With rev-vdW-DF2, we obtain for the point defect Sn<sub>Al</sub> (site 1 of 3) in indium gallium aluminum arsenide (In<sub>3</sub>Ga<sub>2</sub>Al<sub>3</sub>As<sub>8</sub>) (Cm) (1/9 substitution) (remark: doubtful: it includes the strain energy of another functional's geometry) a substitution energy E<sub>sub</sub> of 1.37 eV.

With DFT (r2SCAN), we obtain for lanthanum tin oxide (La<sub>2</sub>SnO) (P4/nmm) an average DOS within approximately ±0.2 eV of the Fermi level of 0.230 states/eV per atom.

Calculations on the (10-11) face of Nb<sub>2</sub>Mo<sub>3</sub> intermetallic (R-3m) (11.2 Å thick film) with rMS-RPBEl (remark: doubtful: it includes the strain energy of another functional's geometry) yield a surface energy σ of 3.13 J/m^2.

Calculations on Sr<sub>2</sub>Au<sub>3</sub>Ga<sub>6</sub> intermetallic (P31m) with HISS yield an average DOS within approximately ±0.4 eV of the Fermi level of 0.340 states/eV per atom.

Calculations on TiV<sub>4</sub>Cr intermetallic (C2/m) with r2SCAN+rVV10 yield a ΔH<sub>f</sub> of 0.07 eV per atom.

Calculations on Sc10Sb5As3Se2 (Pm) with BEEF-vdW (remark: doubtful: it includes the strain energy of another functional's geometry) yield a mixing enthalpy with respect to I4/m Sc<sub>5</sub>Sb<sub>4</sub>Se and I4/m Sc<sub>5</sub>As<sub>4</sub>Se of 21.88 meV per atom.

With DFT (PBEsol), we obtain for barium lead fluoride (Ba<sub>2</sub>PbF<sub>6</sub>) (Immm) a calculated minimum direct band gap of 5.241 eV.

Calculations on Sc3Hf3Ti2N8 (R-3m) with BLYP yield an average DOS within approximately ±0.4 eV of the Fermi level of 0.337 states/eV per atom.

Calculations on the (100) surface of K2PdTe2 (Immm) (12.0 Å film) with hybrid DFT (HSE06) yield a calculated band gap E<sub>g</sub> of 0.00 eV.

With DFT (PBEsol), we obtain for the (1 0 0) face of copper hafnium sulfide (Cu<sub>2</sub>HfS<sub>3</sub>) (P2<sub>1</sub>/m) (6.0 Å thick film) a surface energy σ of 0.33 J/m^2.

Calculations on V<sub>3</sub>Cr<sub>2</sub>W<sub>3</sub> intermetallic (Fmmm) with DFT (r2SCAN) (remark: doubtful) yield a mixing enthalpy with respect to Im-3m V<sub>3</sub>W<sub>5</sub> and Im-3m V<sub>3</sub>Cr<sub>5</sub> of 57.65 meV per atom.

With MACE-MPA-0 (machine-learned potential), we obtain for Ce substituting for Ba in BaTiO3 (Amm2) (1 in 6) a substitution energy E<sub>sub</sub> of -0.66 eV.